Computed values

Task: estimate the hybrid DFT (HSE06) result for the (10-10) surface of Mg2Pd3Sn [P-3m1] (11.7 Å film).
Answer: calculated bandgap energy 0.0 eV

Q: What does rMS-RPBEl give for neutral antisite Sc on the Ir sublattice (site 1 of 3) in Sr₂ScIr₄Ge₃ [P-4m2, No. 115] (30-atom cell, from the pure elements) (remark: doubtful: it includes the strain energy of another functional's geometry)?
A: The defect formation enthalpy ΔHf is 0.6 eV.

Q: What does PBEsol+DMFT give for 2H-NbTe₂?
A: The largest persistent d-electron local moment in the paramagnet is 0.266 μB, the largest instantaneous d-shell moment m_inst is 1.761 μB and the quasiparticle mass enhancement is 1.167.

Task: estimate the optPBE-vdW result for PdRh₃Ni [Cm, No. 8] (remark: doubtful: it includes the strain energy of another functional's geometry).
Answer: E_mix (ref. Rh₄Ni and Pd₄Ni, both I4/m) 44.16 meV atom⁻¹